{"compound": "ScTa(PO4)2(SO4)", "space_group": "Cc, monoclinic", "method": "r2SCAN with independent particles and HSE06's gap", "Abbe number V_d": 36.9, "polarization anisotropy of the absorption onset [eV]": 0.28, "high-frequency dielectric constant ε_∞ in the independent-particle approximation": 2.81, "theoretical maximum solar cell efficiency for a film 500 nm thick [%]": 0.0, "α at λ = 589 nm [per μm]": 0.00}
{"compound": "anticotunnite Cs2Se", "method": "an independent-particle absorption spectrum (r2SCAN, shifted to HSE06's gap)", "Abbe number V_d": 11.5, "static birefringence Δn (IPA)": 0.031, "polarization anisotropy of the absorption onset [eV]": 0.15, "independent-particle refractive index in the long-wavelength limit": 2.01, "high-frequency dielectric constant ε_∞ in the independent-particle approximation": 4.03, "theoretical maximum solar cell efficiency for a film 50 nm thick [%]": 0.8}
{"compound": "AgScW2O8", "space_group": "C2/m, monoclinic", "method": "r2SCAN with independent particles and HSE06's gap", "Abbe number V_d": 26.6, "polarization anisotropy of the absorption onset [eV]": 0.10, "high-frequency dielectric constant ε_∞ in the independent-particle approximation": 4.89, "theoretical maximum solar cell efficiency for a film 500 nm thick [%]": 0.0, "α at λ = 589 nm [per μm]": 0.00}
{"compound": "CaY2Ge4O12", "space_group": "Cmme", "method": "r2SCAN with independent particles and HSE06's gap", "Abbe number V_d": 50.1, "polarization anisotropy of the absorption onset [eV]": 0.19, "high-frequency dielectric constant ε_∞ in the independent-particle approximation": 3.12, "theoretical maximum solar cell efficiency for a film 500 nm thick [%]": 0.0, "α at λ = 589 nm [per μm]": 0.00}
{"compound": "Ca3In2O6", "space_group": "Pbam, orthorhombic", "method": "r2SCAN with independent particles and HSE06's gap", "Abbe number V_d": 28.0, "polarization anisotropy of the absorption onset [eV]": 0.18, "high-frequency dielectric constant ε_∞ in the independent-particle approximation": 3.72}
{"compound": "Cd2SiO4", "space_group": "R-3, rhombohedral", "method": "r2SCAN with independent particles and HSE06's gap", "Abbe number V_d": 31.3, "polarization anisotropy of the absorption onset [eV]": 0.18, "high-frequency dielectric constant ε_∞ in the independent-particle approximation": 2.93, "theoretical maximum solar cell efficiency for a film 500 nm thick [%]": 0.2, "α at λ = 589 nm [per μm]": 0.00}
{"compound": "Mg2ZnS3", "space_group": "Cc, monoclinic", "method": "an independent-particle absorption spectrum (r2SCAN+rVV10, shifted to G0W0's gap)", "Abbe number V_d": 29.6, "absorption onset (α = 1 μm⁻¹) [eV]": 4.90, "static birefringence Δn (IPA)": 0.004, "polarization anisotropy of the absorption onset [eV]": 0.02, "independent-particle refractive index in the long-wavelength limit": 2.00, "high-frequency dielectric constant ε_∞ in the independent-particle approximation": 4.02}
{"compound": "Ba3W2O9", "space_group": "R-3c, rhombohedral", "method": "r2SCAN with independent particles and HSE06's gap", "Abbe number V_d": 35.8, "polarization anisotropy of the absorption onset [eV]": 0.08, "high-frequency dielectric constant ε_∞ in the independent-particle approximation": 4.08, "theoretical maximum solar cell efficiency for a film 500 nm thick [%]": 0.0, "α at λ = 589 nm [per μm]": 0.00}